compound, system, method, remark, result
asymmetric 22° grain boundary in hexagonal close-packed ruthenium with boundary planes (10 -9 -1 7)/(5 -11 6 7), -, PBEsol, not checked against measurements, grain boundary energy (γgb) 2.15 J m-2
Σ19 (116)[1-10] symmetric tilt grain boundary in diamond-cubic Si, -, r2SCAN, not checked against measurements; a lower structure may exist; may depend on the cell's size, GBE (grain boundary energy) 0.933 J m-2; grain-boundary free volume per unit area 0.23 Å
asymmetric 35.4° grain boundary (1 -4 1)/(-11 -4 5) (Σ27) in CsCl-type OsAl, -, RPBE, not checked against measurements, grain boundary energy (γgb) 1.51 J m-2
asymmetric 27.8° grain boundary (2 -8 7)/(-10 4 1) (Σ13) in fcc Al, -, RPBE, not checked against measurements; sensitive to the k-points, grain boundary energy (γgb) 0.46 J m-2
the (111) twin boundary in MnP-type NiSi, -, r2SCAN, not checked against measurements, grain boundary energy (γgb) 0.748 J m-2; interface excess volume per area 0.21 Å
Σ21 (541)[-111] symmetric tilt grain boundary in CsCl-type RuAl, -, RPBE, not checked against measurements, GBE (grain boundary energy) 1.439 J m-2
Σ3 (11-1)/(-1-15)[1-10] asymmetric tilt grain boundary in fluorite NiSi2, -, RPBE, not checked against measurements, GBE (grain boundary energy) 0.494 J m-2
[010] symmetric tilt grain boundary with (201) boundary plane in C11b MoSi2, -, PBEsol, not checked against measurements, GBE (grain boundary energy) 2.104 J m-2
Σ3 [1-10] (331)/(5 5 11) asymmetric tilt boundary in fcc rhodium, -, r2SCAN, this method missed its lab check, grain boundary energy (γgb) 0.673 J m-2; interface excess volume per area 0.16 Å
asymmetric 46.8° grain boundary (1 -12 8)/(14 -3 2) (Σ19) in fcc Cu, -, r2SCAN, not checked against measurements, grain boundary energy (γgb) 0.75 J m-2
Σ55 (9-52)[11-2] symmetric tilt grain boundary in bcc W, -, RPBE, the same calculation in r2SCAN missed its lab check, GBE (grain boundary energy) 2.590 J m-2
asymmetric 52.2° grain boundary (3 -4 0)/(2 -11 10) (Σ75) in CsCl-type IrAl, -, PBEsol, not checked against measurements, grain boundary energy (γgb) 1.54 J m-2
the Σ5 (310)[001] symmetric tilt grain boundary in rock-salt HfN, -, r2SCAN, not checked against measurements; a lower structure may exist, grain boundary energy (γgb) 1.673 J m-2; interface excess volume per area 0.76 Å
Σ17 (530)[001] symmetric tilt grain boundary in β-Sn, -, r2SCAN, this method missed its lab check; r2SCAN puts another bulk phase lower; may depend on the cell's size; the boundary is a wide layer, GBE (grain boundary energy) 0.294 J m-2; grain-boundary free volume per unit area 0.17 Å
asymmetric 30° (-1 -5 7)/(1 -7 5) GB in C54-phase TiSi2, lattice parameters ordered a < b < c, RPBE, not checked against measurements, grain boundary energy (γgb) 1.31 J m-2
Σ25 [001](430) symmetrical tilt grain boundary in face-centered cubic iridium, -, PBEsol, the same calculation in r2SCAN missed its lab check, GBE (grain boundary energy) 1.925 J m-2